detailed balance with unit sticking on optB88-vdW//rev-vdW-DF2 gives Al(C2H5)2Cl adsorbed on Al-terminated Ni2Al3(10-11) (remark: the same calculation in rev-vdW-DF2 missed its lab check on binding energies) a log10 of the desorption rate constant in s⁻¹ (200 °C) of -3.1, a log10 of the desorption rate constant in s⁻¹ (300 °C) of 0.4 and a log10 of the desorption rate constant in s⁻¹ (400 °C) of 2.8.
DFT (r2SCAN) gives an O atom (bonded to 3 Ga; 2.73 Å from the defect) at an O vacancy with one H 3.1 Å away (charge -1; as H on metal; the missing O was bonded to 3 Ga; the metals nearest to the vacant site are Ga at 1.6 Å, Ga at 2.3 Å, Ga at 2.6 Å, Ga at 3.0 Å and Zn at 3.2 Å) in amorphous 1:4:1 indium-gallium-zinc oxide (remark: such values missed their lab check; a learned potential made the glass; it may ionize in a larger cell; metals trap two of the electrons, and in HSE06 such forms are almost never as stable as charge +1; includes a lasting rearrangement of the glass) a quadrupole coupling C_Q of ¹⁷O of 5.61 MHz and a field-gradient asymmetry η of 0.78.
DFT (r2SCAN) predicts that an O atom (bonded to 2 In and 1 Ga at 1.91 to 2.15 Å) in amorphous 2:1:2 indium-gallium-zinc oxide (quenched structure 6, no defects) (remark: such values missed their lab check; a learned potential made the glass; the sign means little, as η is near 1) has a quadrupole coupling C_Q of ¹⁷O of -2.80 MHz and a field-gradient asymmetry η of 0.94.
DFT (r2SCAN) predicts that tin diffusing by the vacancy mechanism in hexagonal niobium nitride (NbN) (#187) (substituting for Nb, as a complex with a vacant Nb site) has a Bader charge of Sn (at the transition state) of 1.35 e, a magnetic moment of Sn (at the transition state) of 0.08 μB, a relaxation volume (at the transition state) of 2.4 Å³, a shortest Sn-N distance (at the transition state) of 2.27 Å and a shortest Sn-Nb distance (at the transition state) of 2.85 Å.
r²SCAN+rVV10 gives the band of the C-C stretch of CH bonded to two C (mixed with the bend of CH bonded to two C; the highest in wavenumber of 4 such; one mode per cell) at the reacting site after the step RuCp2 → Ru(C5H5)* + C5H5* on clean (111) surface of aluminum (cell covering 1.1 square nanometres) (remark: not checked against measurements; the product may have lower forms) an infrared intensity (per cell, field normal to the surface) of 0.0 km/mol.
HSE06-D3(BJ)//r²SCAN+rVV10 gives the reaction Al* + 3 F* + 3 Hhfac(g) → Al vacancy + Al(hfac)3(g) + 3 HF(g) at a top Al atom (originally bonded to 6 F) on α-AlF3(01-12) at its sixfold site (1.92 nm² cell) (remark: r2SCAN+rVV10 missed its lab check on which materials etch) an overall reaction energy per atom removed of 3.84 eV.
RPBE gives cubic aluminum arsenide (AlAs) (#216) (compressive loading in the [100] direction, uniaxial stress state) a true compressive stress (at 0.8% compressive strain) of 0.58 GPa, a true compressive stress (at 2% compressive strain) of 1.40 GPa, a true compressive stress (at 4% compressive strain) of 2.68 GPa, a true compressive stress (at 6% compressive strain) of 3.77 GPa, a true compressive stress (at 8% compressive strain) of 4.79 GPa and a true compressive stress (at 10% compressive strain) of 5.60 GPa.
DFT (r2SCAN) gives Cu substituting for Al at the coincidence interface of NiAl(110) with N-terminated wurtzite AlN(000-1) (1 solute per 0.93 nm², 8:11 surface unit cell match, twist angle 12.4°, AlN strain 3.7% and -2.7%) (remark: this method missed its lab check; an idealized interface, with no sites tried inside the AlN; the conductor would break within itself first) a Rice-Wang change in the work of separation per solute atom (negative if embrittling) (solute on the NiAl fracture surface) of -0.08 eV and a change in the work of separation per area (solute on the NiAl fracture surface) of -0.01 J/m².
DFT (r2SCAN) predicts that Ta on Hf's site next to a vacancy of Zr in HfZrO4 (Pc) (polar orthorhombic phase, Hf and Zr in alternate (001) planes, charge -1) has a Bader charge of O (one atom 1.4 Å from the defect's centre) of -1.23 e, a Bader charge of O (one atom 1.5 Å from the defect's centre) of -1.18 e, a Bader charge of O (one atom 2.5 Å from the defect's centre) of -0.77 e, a Bader charge of O (one atom 2.6 Å from the defect's centre) of -1.30 e, a Bader charge of O (one atom 2.8 Å from the defect's centre, the lower in value of 2 sorts there) of -1.25 e and a Bader charge of O (one atom 2.8 Å from the defect's centre, the higher in value of 2 sorts there) of -0.63 e.
hybrid DFT (HSE06) gives a substitutional tin impurity at the hafnium site next to a nitrogen interstitial defect in baddeleyite-type hafnia (charge 0, spin 1/2, about C1 symmetry, nucleus: Sn with 5 O at 2.02 to 2.14 Å and 1 N at 2.09 Å, part of the defect, 2.09 Å from the atom with the most spin) (remark: the isotropic part lacks core polarization) a principal ¹¹⁹Sn hyperfine value (smallest in size) of 223 MHz, a principal ¹¹⁹Sn hyperfine value (middle in size) of 232 MHz and a principal ¹¹⁹Sn hyperfine value (largest in size) of 246 MHz.
DFT (r2SCAN) gives V_N at the a-type TED in hexagonal gallium nitride (GaN) (#186) (Burgers vector 1/3⟨11-20⟩, line along [0001], glide plane (1-100), core structure: 8 ring, one defect per 10.4 Å of line) (remark: this method missed its lab check in Si; the core shifts or is rebuilt, so it depends on the defects' spacing; may include the metastable core's own relaxation) a binding energy to the dislocation (positive if they attract, charge +1) of 2.93 eV.
hybrid DFT (HSE06) predicts that a substitutional titanium impurity at the silicon site next to a carbon interstitial in 4H-silicon carbide (charge-state-specific ground-state geometry) (remark: not checked against measurements) has a lowest principal value of the elastic dipole (positive if it expands the crystal) (charge +2, Fermi level at the valence band top) of 1.1 eV, a middle principal value of the elastic dipole (positive if it expands the crystal) (charge +2, Fermi level at the valence band top) of 27.6 eV and a highest principal value of the elastic dipole (positive if it expands the crystal) (charge +2, Fermi level at the valence band top) of 33.9 eV.